With BEEF-vdW, we obtain for La4GeAs2 in I-42d a density of electronic states g(E) within roughly 0.4 eV on either side of the Fermi level of 0.862 states/eV per atom.